Crystal & Symmetry & System & lab value & Method & Result \\
\hline
orthorhombic Na$_{2}$GeO$_{3}$ & Cmc2$_{1}$ & - & - & DFT (r2SCAN) & shear modulus 30 GPa; Young's modulus 78 GPa \\
monoclinic FePS & P2$_{1}$/c & - & - & DFT (r2SCAN) & volume 13.0 Å³/atom \\
tetragonal Ag$_{4}$SiO$_{4}$ & P4$_{2}$/n & neutral O vacancy & - & hybrid DFT (HSE06) & change of the net moment by a vacancy 0.00 μB \\
beta-FeB & Pnma & - & saturation moment per atom = 0.56 μB (extrapolated to 0 K) & DFT (r2SCAN) & magnetic moment 0.00 μB/atom \\
DyRhSi & Pnma & - & - & DFT (r2SCAN) & formation energy -1.13 eV/atom \\
Hg24Zn7TcSe32 & I-42m & - & - & r2SCAN+rVV10 & density 7.50 g/cm³; energy above competing phases 62 meV/atom; cohesive energy 2.25 eV/atom; states at Fermi level 0.02 per eV per atom \\
tetragonal Fe$_{4}$Ni$_{5}$ & I4/mmm & - & - & DFT (r2SCAN) & largest atomic moment 2.96 μB; magnetisation 1.73 T; size of the spin polarisation at Fermi level 56 %; lead of parallel spins over the best other order 17 meV per magnetic atom \\
trigonal Zr$_{2}$O (11-22) surface & P312 & - & - & DFT (r2SCAN) & adsorption energy of whole H2 in r2SCAN -0.47 eV \\
orthorhombic InAsSe & Pnma & - & - & evGW0 from r2SCAN & least direct gap by evGW0 1.54 eV \\
orthorhombic Ca$_{3}$Ni$_{2}$Sn$_{7}$ & Cmmm & - & - & DFT (r2SCAN) & magnetic moment 0.00 μB/atom \\
tetragonal CoPdP & P4/nmm & - & - & DFT (r2SCAN) & volume 12.4 Å³/atom \\
trigonal Sb$_{3}$Te$_{2}$S & P-3m1 & - & - & r2SCAN+rVV10 & magnetic moment 0.00 μB/atom \\
rhombohedral Hf$_{8}$CN$_{4}$ & R-3m & - & - & DFT (r2SCAN) & bulk modulus 205 GPa \\
Na2ReO3 & C2/m & - & - & DFT (r2SCAN) & magnetic moment 0.00 μB/atom \\
monoclinic BiSb$_{3}$Se$_{6}$ (10-2) surface & P2$_{1}$/m & slab: large & - & the study of adsorption in HSE06+D4 (starting from r2SCAN+rVV10's structures) & adsorption energy of CO by HSE06+D4 -0.02 eV \\
orthorhombic Co$_{2}$FeO$_{4}$ & Imma & - & - & hybrid DFT (HSE06) & formation energy -1.56 eV/atom \\
MgGa2SnN4 & I-42m & - & - & r2SCANh & magnetic moment 0.00 μB/atom \\
tetragonal Ba$_{2}$AgGa$_{7}$ & P-4m2 & neutral Ga vacancy & - & DFT (r2SCAN) & change of the net moment by a vacancy 0.00 μB \\
rhombohedral Mg$_{3}$Ga$_{2}$S$_{6}$ & R3 & - & - & DFT (r2SCAN) & computed band gap 2.55 eV \\
rhombohedral TlBO$_{3}$ & R-3c & - & - & r2SCAN+rVV10 & volume 11.4 Å³/atom \\
tetragonal Y$_{6}$Tl$_{3}$O$_{2}$ (001) surface & I4/mmm & - & - & r2SCAN+rVV10 & surface energy 0.89 J/m2 \\
orthorhombic Pt$_{3}$SnBi$_{2}$ & Cmcm & - & - & DFT (r2SCAN) & density 14.02 g/cm³; energy above competing phases 16 meV/atom; cohesive energy 4.52 eV/atom; states at Fermi level 0.42 per eV per atom \\
monoclinic As$_{2}$Se$_{6}$S & C2/m & - & - & r2SCAN+D4 & density 5.35 g/cm³; energy above competing phases 212 meV/atom; states at Fermi level 0.35 per eV per atom \\
orthorhombic Ca$_{2}$Pd$_{5}$Cu$_{5}$ & Pmmm & - & - & DFT (r2SCAN) & bulk modulus 118 GPa \\